Calculated properties

At the CCSD(T)//ωB97X-D3(BJ) level, the gas-phase dissociative ionization e⁻ + AlMe2(StBu) → AlMe(StBu)⁺ + CH3 + 2 e⁻ (remark: not checked against measurements) shows a thermochemical onset at 0 K of 9.54 eV.

At the CCSD(T)//ωB97X-D3(BJ) level, electron-impact ionization of Y(tBu)Cl₂ in the gas phase with cleavage to tBu⁺ + neutral YCl₂, leaving 2 free electrons (remark: not checked against measurements) shows a thermochemical onset at 0 K of 9.40 eV.

According to B2GP-PLYP-D3(BJ)//ωB97X-D3(BJ), the gas-phase dissociative electron attachment e⁻ + Co(acac)(C4H6) → Co(acac)⁻ + 1,3-C4H6 (acac: acetylacetonato, ligand: butadiene) (remark: not checked against measurements) has a thermochemical onset at 0 K of 1.44 eV.

According to B2GP-PLYP-D3(BJ)//ωB97X-D3(BJ), the gas-phase dissociative electron attachment e⁻ + NbF5(PMe3) → NbF5⁻ + PMe3 (remark: not checked against measurements) has a thermochemical onset at 0 K of -0.59 eV.

At the r2SCAN-D4//ωB97X-D3(BJ) level, the gas-phase dissociative electron attachment e⁻ + CrO2H(NMe2) → Cr(O)H(NMe2)⁻ + O (remark: not checked against measurements; the double hybrid and the other functionals disagree) shows a thermochemical onset at 0 K of 4.58 eV.

At the PBE0-D3(BJ)//ωB97X-D3(BJ) level, the gas-phase ion-pair formation e⁻ + Ti(NHMe)(NMe2)3 → Ti(NMe2)3⁺ + NHMe⁻ + e⁻ (remark: not checked against measurements) shows a thermochemical onset at 0 K of 8.78 eV.

At the B2GP-PLYP-D3(BJ)//ωB97X-D3(BJ) level, the gas-phase dissociative ionization e⁻ + CoCp(CO)(py) → CoCp(py) + CO⁺ + 2 e⁻ (py: pyridine) (remark: not checked against measurements; the double hybrid and the other functionals disagree; a ground state's spin is unsure; spin-contaminated) shows a thermochemical onset at 0 K of 14.48 eV.

At the PBE0-D3(BJ)//ωB97X-D3(BJ) level, dissociative electron attachment to gas-phase ZrCl₃(NiPr₂) forming NiPr₂⁻ and ZrCl₃ (remark: not checked against measurements) shows a thermochemical onset at 0 K of 3.24 eV.

At the PBE0-D3(BJ)//ωB97X-D3(BJ) level, the gas-phase dissociative electron attachment e⁻ + VCl3(NEt2) → VCl2(NEt2)⁻ + Cl (remark: not checked against measurements) shows a thermochemical onset at 0 K of 1.56 eV.

At the r2SCAN-D4//ωB97X-D3(BJ) level, gas-phase electron-impact dissociative ionization of WF₆·THF to neutral WF₅·THF + F⁺, with 2 electrons outgoing (thf: tetrahydrofuran) (remark: not checked against measurements) shows a thermochemical onset at 0 K of 21.70 eV.

According to PBE0-D3(BJ)//ωB97X-D3(BJ), the gas-phase dissociative electron attachment e⁻ + MgH(NEt2) → MgH⁻ + NEt2 (remark: not checked against measurements) has a thermochemical onset at 0 K of 2.07 eV.

According to r2SCAN-D4//ωB97X-D3(BJ), the gas-phase ion-pair formation e⁻ + Sn(Me-amd)2 → Sn(Me-amd)⁺ + Me-amd⁻ + e⁻ (Me-amd: N,N'-dimethylacetamidinato) (remark: not checked against measurements) has a thermochemical onset at 0 K of 7.13 eV.

According to ωB97M-V//ωB97X-D3(BJ), the gas-phase ion-pair formation e⁻ + GaCl2(SMe) → GaCl2⁻ + SMe⁺ (rearranged) + e⁻ (remark: not checked against measurements) has a thermochemical onset at 0 K of 7.99 eV.

According to ωB97M-V//ωB97X-D3(BJ), the gas-phase dissociative ionization e⁻ + TiCl3(dmae) → TiCl3⁺ + dmae + 2 e⁻ (dmae: 2-dimethylaminoethoxo) (remark: not checked against measurements) has a thermochemical onset at 0 K of 13.41 eV.

At the B2GP-PLYP-D3(BJ)//ωB97X-D3(BJ) level, the gas-phase ion-pair formation e⁻ + ZrCl3(NMe2) → ZrCl3⁻ + NMe2⁺ (rearranged) + e⁻ (remark: not checked against measurements; a ground state's spin is unsure; spin-contaminated) shows a thermochemical onset at 0 K of 8.43 eV.

According to B2GP-PLYP-D3(BJ)//ωB97X-D3(BJ), the gas-phase dissociative ionization e⁻ + NbO(OH)(OiPr)2 → NbO(OiPr)2⁺ + OH + 2 e⁻ (remark: not checked against measurements) has a thermochemical onset at 0 K of 11.85 eV.